| Crystal | Case | Theory | out-of-plane translational kinetic energy of the MoCl group at time 155.69 fs [eV] | out-of-plane translational kinetic energy of the MoCl group at time 204.81 fs [eV] | out-of-plane translational kinetic energy of the MoCl group at time 276.26 fs [eV] |
|---|---|---|---|---|---|
| Cl-modified Mo(110) (1.2 Cl nm⁻² added to the bare surface) | recoil ejection of MoCl from the surface, MoCl incl. shared ligands, outward surface-normal recoil of 9.083 eV (one trajectory), 10 Mo-Mo and 2 Cl-Mo surface bonds, Mo 1.92 Å below the top atom, 0.84 nm² cell, 0 K | r2SCAN molecular dynamics | 0.90 | 0.46 | 0.26 |